[HSE06] L12 MnPt3 (Pm-3m), (311) surface, 3.5 Å film: calculated bandgap energy = 0.00 eV
[LDA] (110) Ta2WMn surface (Fm-3m), slab thickness = 11.1 Å: N(E) within ~0.2 eV of E_F = 0.874 states/eV per atom, spin polarization near E_F = 3.70 %, max. atomic spin moment m_s = 1.751 μB
[rSCAN] CaMgS2 (Cmcm), (001) surface, 10.9 Å film: CBM depth below vacuum = 1.77 eV
[optPBE-vdW] ScZnIn (P31m), substitutional silver on the zinc site (next to 3 In and 6 Sc), substituted fraction x = 1/9: N(E) within ~0.4 eV of E_F = 0.656 states/eV per atom